First-principles data

trigonal Y2Mg6S9 (No. 162)
functional: HSE06
E_form: -1.79 eV/atom

double perovskite La2MgRhO6
functional: r2SCAN
calculated bandgap energy: 0.08 eV

K2CuFe(CN)6 (P-1)
functional: r2SCAN
calculated bandgap energy: 1.13 eV

hexagonal GdZr2B6 (No. 191)
functional: r2SCAN
modulus of rigidity: 209 GPa
elastic modulus (E): 472 GPa

tetragonal CuGa2AsTe2 (No. 119)
functional: HSE06
calculated bandgap energy: 0.86 eV

orthorhombic Cu2WO4 (No. 42)
functional: r2SCAN
volumetric mass density: 6.74 g/cm3
E_hull (compound itself excluded from the hull): 34 meV/atom

cubic ScPd2Hg (No. 225)
functional: r2SCAN
E_form: -0.68 eV/atom

rhombohedral NiPdCl6 (No. 148)
functional: r²SCAN+rVV10
calculated bandgap energy: 0.83 eV

orthorhombic SrCa2Ti2O7 (No. 36)
functional: r2SCAN
magnetization M: 0.00 Bohr magnetons per atom

tetragonal Y2ScSi2 (No. 127)
functional: r2SCAN
volume per atom: 22.3 Å³ per atom

cubic Li6NBr3 (No. 225)
functional: PBE
calculated minimum direct energy gap: 2.32 eV

tetragonal Ti4PbBi (No. 107)
functional: r2SCAN
calculated bandgap energy: 0.00 eV

KBa3SnSb (R3m)
functional: r²SCAN+rVV10
volumetric mass density: 4.01 g/cm3
E_hull (compound itself excluded from the hull): 68 meV/atom
energy of cohesion: 3.15 eV/atom

tetragonal MnPt5As (No. 123)
functional: r2SCAN
compression modulus: 210 GPa

triclinic (PHI3)(PO2I2) (No. 1)
functional: r²SCAN+D4
magnetization M: 0.00 Bohr magnetons per atom

tetragonal BaMn2SiP (No. 123)
functional: r2SCAN
magnetization M: 0.00 Bohr magnetons per atom

monoclinic KMnO2 (No. 12)
functional: r²SCAN+U+rVV10
volumetric mass density: 3.99 g/cm3

hexagonal U2Co3Al (No. 194)
functional: r2SCAN
magnetization M: 0.00 Bohr magnetons per atom

orthorhombic CsPS3 (No. 71)
functional: r2SCAN
volume per atom: 31.6 Å³ per atom

monoclinic Y3Ni2Ge3Si (No. 8)
functional: r2SCAN
magnetization M: 0.00 Bohr magnetons per atom

trigonal ordered Cs0.5RbNa1.5P (No. 156)
functional: LAK
E_form: -0.34 eV/atom

cubic Li17Mg12 (No. 217)
functional: PBEsol
volumetric mass density: 1.14 g/cm3
density of states at the Fermi energy: 0.46 per eV per atom

hollandite-type MnO2
functional: r²SCAN+rVV10
magnetization M: 0.00 Bohr magnetons per atom

tetragonal NaNiAs (No. 129)
functional: r2SCAN
E_form: -0.43 eV/atom